DFT results

HSE06 run on anatase (TiO2), Co atom occupying a Ti lattice site, charge +2, spin 3/2, about C1 symmetry, nucleus: Co with 6 O at 1.76 to 1.93 Å, part of the defect and with the most spin (remark: not checked against measurements; a lower, rearranged state exists) finished: cobalt-59 electric quadrupole coupling constant eQV_zz/h = -117 MHz, quadrupolar asymmetry parameter η_Q = 0.74